* clean Ge(001)-2×1, neutral Al atom on Ge's site, 1.28 nm² cell: rev-vdW-DF2//r2SCAN+rVV10 (remark: r2SCAN+rVV10 missed its lab check) layer-9-to-layer-2 segregation energy, negative values favour segregation 0.04 eV